We ran HSE06 hybrid DFT on HfNbN3 (space group Pnma) and found that its heat of formation is -1.3 eV atom⁻¹. When the (221) surface of Cu2ZnGeTe3S (space group Cm) is calculated with r2SCAN meta-GGA, the E_surf is 0.4 J/m2. When Ag2MgSiS4 (space group Pc) is calculated with DD-r2SCANH with spin-orbit coupling, the computed energy gap is 3.7 eV. We ran the study of adsorption in HSE06 (starting from r2SCAN's structures) on the (100) facet of Hf5Ge2Sb2 (space group Cmce) and found that its Ead of H using HSE06 is -0.865 eV.